DFT results

crystal; symmetry; functional; result
ordered InAs0.5Sb0.5; P3m1, No. 156; MACE-MPA-0 (machine-learned potential); formation enthalpy -0.17 eV/atom
ordered Cs0.5Rb0.5H; P4/mmm, No. 123; PBEsol; static dielectric constant ε0 10.9